r2SCAN+rVV10 predicts that the (001) surface of Ba2Nb2O7 [Pnma] has an ionization energy of 7.3 eV.
r2SCAN meta-GGA gives the (010) surface of ZnSc4Hf(AsO4)6 [Cm] an ionization energy of 7.5 eV.
r2SCAN meta-GGA predicts that the (100) facet of Hf1 O10 Sn4 [Pmma, orthorhombic] has an ionization energy of 7.7 eV.
r2SCAN meta-GGA predicts that the (0001) facet of Li1 N2 Ta1 [R3̄m, rhombohedral] has an ionization energy of 3.2 eV.
r2SCAN+rVV10 gives the (101̄0) facet of Bi1 Cs1 Te2 [P3̄m1, trigonal] an ionization energy of 4.6 eV.
r2SCAN+rVV10 predicts that the (001) surface of W2Te3Se [Cmce] has an ionization energy of 4.9 eV.
r2SCAN meta-GGA gives the (001) surface of Mg2ThS4 [Pnma] an ionization energy of 5.6 eV.
r2SCAN meta-GGA predicts that the (001) facet of As1 Mg1 Tl1 [P4/nmm, tetragonal] has an ionization energy of 3.2 eV.
r2SCAN+rVV10 gives the (116) surface of Al3SbP2 [P-4m2] an ionization energy of 5.4 eV.
r2SCAN+rVV10 gives the (102) facet of Cu1 Ga1 P4 Si2 [I4̄2m, tetragonal] an ionization energy of 5.2 eV.
r2SCAN meta-GGA predicts that the (110) facet of Ba1 Bi1 Cs1 O6 Te1 [F4̄3m, cubic] has an ionization energy of 5.4 eV.
r2SCAN+rVV10 predicts that the (101̄0) facet of Au1 Rh1 S2 [P6₃/mmc, hexagonal] has an ionization energy of 5.6 eV.
r2SCAN+rVV10 gives the (0001) facet of Br1 Ca2 F5 Th1 [R3̄m, rhombohedral] an ionization energy of 3.9 eV.
r2SCAN+U predicts that the (501̄) facet of Cu1 Mg4 O5 [P2₁/m, monoclinic] has an ionization energy of 5.1 eV.
r2SCAN meta-GGA gives the (102) facet of Bi1 Ca1 O6 V1 Zn1 [P2₁, monoclinic] an ionization energy of 6.2 eV.
r2SCAN+rVV10 gives the (112̄0) facet of Al1 As2 In1 [R3m, rhombohedral] an ionization energy of 5.3 eV.
r2SCAN+D4 predicts that the (001) facet of monoclinic LaBiOS₂ has an ionization energy of 5.4 eV.
r2SCAN meta-GGA predicts that the (110) facet of γ-LiBO₂ has an ionization energy of 6.8 eV.
r2SCAN meta-GGA predicts that the (101̄0) facet of Ba1 O3 Ti1 [P6₃/mmc, hexagonal] has an ionization energy of 4.3 eV.
r2SCAN+rVV10 gives the (001) facet of As2 B1 Rb3 [Immm, orthorhombic] an ionization energy of 2.2 eV.
r2SCAN meta-GGA gives the (011) surface of BiRhO3 [Pnma] an ionization energy of 4.4 eV.
r2SCAN meta-GGA predicts that the (21-30) surface of Hf3N4 [P63/m] has an ionization energy of 5.3 eV.
r2SCAN meta-GGA predicts that the (001) surface of YZr2VO8 [P2/c] has an ionization energy of 7.3 eV.
r2SCAN meta-GGA gives the (001) facet of Co1 Ga1 In1 O4 [P2/m, monoclinic] an ionization energy of 5.3 eV.
r2SCAN+U+rVV10 gives the (102̄) facet of Cr1 O6 W1 [P1̄, triclinic] (spin polarisation off) an ionization energy of 8.8 eV.
r2SCAN meta-GGA gives the (100) facet of B5 C2 N5 [Pmma, orthorhombic] an ionization energy of 4.6 eV.
r2SCAN+rVV10 gives the (001) surface of CsThPa2O3N3 [C2/m] an ionization energy of 0.9 eV.
r2SCAN meta-GGA predicts that the (010) surface of Ag2Cd2InV3O12 [Cc] has an ionization energy of 6.3 eV.
r2SCAN+rVV10 gives the (01-12) surface of Ca2CdS3 [P-3m1] an ionization energy of 5.2 eV.